crystal	space group	system	theory	remark	substitution energy [eV]
Ti₃Ta₃Si₄	C2	Ga substitutional on Si (Ga(Si)) (site 3 of 3), 1 in every 12 substituted	HSE06	doubtful: it includes the strain energy of another functional's geometry	0.87
Fe4IrCoSi2	P-4m2	Sn substituting for Si, 1 in 8	GGA-PBEsol	-	1.98
AsP	-	Zn substitutional on As (Zn(As)) in a sheet, 1 in every 16 substituted	r²SCAN	-	1.03
Ti₂AlN	P6₃/mmc	Li substitutional on Al (Li(Al)), 1 in every 8 substituted	LDA	doubtful: it includes the strain energy of another functional's geometry	1.67
delafossite YCuO2	R-3m	S substituting for O, 1 in 26	MACE-MPA-0 (machine-learned potential)	-	3.19
Hg3Zn2Te5	Cm	Cl substituting for Te (site 4 of 5), 1 in 15	r2SCAN+D3(BJ)	doubtful	0.40
hexagonal gallium telluride	-	Na substitutional on Te (Na(Te)), 1 in every 16 substituted	vdW-DF3-opt1	doubtful: it includes the strain energy of another functional's geometry	1.24
niobium tetratelluride	C2/c	Pd substitutional on Nb (Pd(Nb)), 1 in every 6 substituted	PET-OMat-S (machine-learned potential)	-	1.74